Calculated properties

Q: What does r2SCAN meta-GGA give for Bi1 Pb1 Tl1 (P-6m2)?
A: The calculated density is 10.97 g/cm^3, the cohesive energy is 2.32 eV atom⁻¹ and the D(EF) is 0.49 per eV per atom.

Task: estimate the r2SCAN meta-GGA result for Hg1 Pb1 Pd2 (Fm-3m).
Answer: calculated density 13.70 g/cm^3, decomposition energy (negative if stable) 56 meV/atom, cohesive energy 3.07 eV atom⁻¹ and D(EF) 0.31 per eV per atom

Task: estimate the r2SCAN meta-GGA result for Ba1 H4 Na1 Rh1 (P4/nmm).
Answer: calculated density 4.10 g/cm^3, decomposition energy (negative if stable) 36 meV/atom and cohesive energy 3.04 eV atom⁻¹

Q: What does r2SCAN+rVV10 give for La1 Po1 (P-6m2)?
A: The calculated density is 7.91 g/cm^3, the decomposition energy (negative if stable) is 32 meV/atom, the cohesive energy is 4.79 eV atom⁻¹ and the D(EF) is 0.28 per eV per atom.

Task: estimate the r2SCAN meta-GGA result for Ge1 O3 Zn1 (R3m).
Answer: calculated density 5.93 g/cm^3, decomposition energy (negative if stable) 210 meV/atom and cohesive energy 4.34 eV atom⁻¹

Q: What does r2SCAN meta-GGA give for As1 Fe1 Te1 (P21/c)?
A: The calculated density is 7.98 g/cm^3, the decomposition energy (negative if stable) is -4 meV/atom and the cohesive energy is 3.38 eV atom⁻¹.
When it is measured, the density is 7.98 g/cm³ (arsenopyrite type, 298 K, X-ray density).

Task: estimate the r2SCAN meta-GGA result for Hf1 Ir1 Zn1 (Cmcm).
Answer: calculated density 14.43 g/cm^3, cohesive energy 5.81 eV atom⁻¹ and D(EF) 0.332 per eV per atom

Q: What does r2SCAN+rVV10 give for 1T-ZrSe2 (P-3m1)?
A: The calculated density is 5.38 g/cm^3, the decomposition energy (negative if stable) is -127 meV/atom and the cohesive energy is 5.36 eV atom⁻¹.
As measured, it has a density of 5.47 g/cm³ and a cohesive energy of 5.09 eV per atom (heats of formation).

Q: What does r2SCAN meta-GGA give for Ba1 Cd1 Li2 Sb2 (P3m1)?
A: The calculated density is 5.16 g/cm^3 and the cohesive energy is 2.74 eV atom⁻¹.

Task: estimate the vdW-DF-cx result for alpha-SnO.
Answer: calculated density 6.50 g/cm^3 and decomposition energy (negative if stable) -31 meV/atom
In the lab, it shows a density of 6.446 g/cm³ (tetragonal).

Task: estimate the r2SCAN+rVV10 result for RbIn8 (I4/mmm).
Answer: calculated density 6.50 g/cm^3, decomposition energy (negative if stable) 74 meV/atom, cohesive energy 2.51 eV atom⁻¹ and D(EF) 0.54 per eV per atom

Task: estimate the r2SCAN+D4 result for Br5 Nb1 (C2/m).
Answer: calculated density 4.23 g/cm^3 and decomposition energy (negative if stable) -105 meV/atom
As measured, Br5 Nb1 (phase not stated) has a density of 4.36 g/cm³.

Task: estimate the r2SCAN meta-GGA result for As2 Cl1 Cu1 (R3m).
Answer: calculated density 4.63 g/cm^3, decomposition energy (negative if stable) -16 meV/atom and cohesive energy 3.09 eV atom⁻¹

Task: estimate the r2SCAN+rVV10 result for CsPbI3 (Cmcm).
Answer: calculated density 5.33 g/cm^3, decomposition energy (negative if stable) 14 meV/atom and cohesive energy 2.83 eV atom⁻¹

Task: estimate the r2SCAN meta-GGA result for Zr2InC MAX phase.
Answer: calculated density 6.98 g/cm^3, cohesive energy 6.18 eV atom⁻¹ and D(EF) 0.26 per eV per atom
Experiment gives Zr2InC (P63/mmc) a density of 7.1 g/cm³ (theoretical density from lattice parameters).

Q: What does r2SCAN meta-GGA give for Hf4Ta3H (I-4m2)?
A: The calculated density is 14.24 g/cm^3, the cohesive energy is 6.46 eV atom⁻¹ and the D(EF) is 1.248 per eV per atom.

Task: estimate the r2SCAN meta-GGA result for Au3 Yb7 (P63mc).
Answer: calculated density 10.52 g/cm^3, decomposition energy (negative if stable) 0 meV/atom, cohesive energy 3.10 eV atom⁻¹ and D(EF) 0.84 per eV per atom

Task: estimate the r2SCAN meta-GGA result for Na2 O1 (P42/mnm).
Answer: calculated density 2.10 g/cm^3, decomposition energy (negative if stable) 64 meV/atom and cohesive energy 2.96 eV atom⁻¹
Measurements on Na2 O1 (Fm-3m) find a density of 2.36 g/cm³ and a cohesive energy of 3.03 eV per atom (heats of formation).

Task: estimate the r2SCAN meta-GGA result for H2 Pd3 Pt4 Rh3 (P-4m2).
Answer: calculated density 15.21 g/cm^3, decomposition energy (negative if stable) 21 meV/atom, cohesive energy 4.71 eV atom⁻¹ and D(EF) 1.07 per eV per atom

Task: estimate the r2SCAN meta-GGA result for F1 O2 V1 (Cc).
Answer: calculated density 3.44 g/cm^3, decomposition energy (negative if stable) -5 meV/atom and cohesive energy 5.45 eV atom⁻¹

Task: estimate the r2SCAN+rVV10 result for TlAuBr4 (I4/mcm).
Answer: calculated density 6.11 g/cm^3, decomposition energy (negative if stable) 38 meV/atom and cohesive energy 2.46 eV atom⁻¹

Q: What does r2SCAN+rVV10 give for RbAuP (C2/m)?
A: The calculated density is 6.50 g/cm^3, the decomposition energy (negative if stable) is 53 meV/atom and the cohesive energy is 3.22 eV atom⁻¹.

Task: estimate the r2SCAN meta-GGA result for CsCl-type SmRh.
Answer: calculated density 9.98 g/cm^3, decomposition energy (negative if stable) 12 meV/atom and D(EF) 0.58 per eV per atom

Q: What does r2SCAN+rVV10 give for alpha-quartz-type BeF2?
A: The calculated density is 2.49 g/cm^3, the decomposition energy (negative if stable) is -1910 meV/atom and the cohesive energy is 5.41 eV atom⁻¹.
Measurements on BeF2 (amorphous, glass) find a density of 1.99 g/cm³. Measurements on BeF2 (phase not stated) find a cohesive energy of 1502 kJ/mol, or 5.189 eV per atom (atomization energy of the solid, per formula unit).